orthorhombic Sb<sub>2</sub>Se<sub>2</sub>S (Pnma, orthorhombic) (temperature: 900, bands: hse06, carriers: electrons, doping: 19) was studied in strained cells' stresses (r2SCAN+rVV10), where its P-wave modulus (AMSET input) equals 43 GPa.
Within strained cells' stresses (r2SCAN+rVV10), triclinic CuIn<sub>3</sub>Se<sub>5</sub> (P1, triclinic) is found to have a P-wave modulus (AMSET input) of 63 GPa.
orthorhombic Na<sub>2</sub>In<sub>2</sub>Bi<sub>2</sub>Sb<sub>5</sub>As (Pmn2<sub>1</sub>, orthorhombic) was studied in strained cells' stresses (r2SCAN), where its P-wave modulus (AMSET input) equals 39 GPa.
In6S7 (P21/m) was studied in strained cells' stresses (r2SCAN), where its P-wave modulus (AMSET input) equals 74 GPa.